{"formula": "MgO", "sg": "Fm-3m, #225", "case": "Ti incorporated on the Mg sublattice, charge +1, spin 1/2, about D4h symmetry, nucleus: Mg with 6 O at 2.08 to 2.13 Å, 3.0 Å from the atom with the most spin, mean of 4 alike", "xc": "DD-PBE0 on HSE06 geometries", "e²qQ/h for ²⁵Mg [MHz]": -0.86, "spin density integrated over the atom's Voronoi cell [electrons]": 0.002}
{"formula": "corundum (Al2O3)", "case": "Si incorporated on the Al sublattice adjacent to Mg incorporated on the Al sublattice, charge +1, spin 1/2, about C1 symmetry, nucleus: Mg with 6 O at 1.93 to 2.33 Å, part of the defect, 2.33 Å from the atom with the most spin", "xc": "r²SCAN on HSE06 geometries", "e²qQ/h for ²⁵Mg [MHz]": 9.24, "spin density integrated over the atom's Voronoi cell [electrons]": 0.003}